Crystal; System; Theory; Remark; Result
gas-phase dissociative electron attachment e⁻ + VHEt3 → VHEt2⁻ (rearranged) + C2H5; -; ωB97M-V//ωB97X-D3(BJ); "not checked against measurements; unsure, as CCSD(T) disagrees"; thermochemical threshold Eth(0 K) 0.78 eV
rutile TiO2; Pd(Ti) center, charge +1, spin 1/2, about C1 symmetry, nucleus: Pd with 6 O at 1.94 to 1.98 Å, part of the defect, 1.94 Å from the atom with the most spin; r2SCAN on HSE06 geometries; "transition-metal guests' couplings missed their lab check; a lower, rearranged state exists; the orbital term is left out, and may be large"; ¹⁰⁵Pd axial hyperfine constant b (with A∥ = a + 2b) 8.25 MHz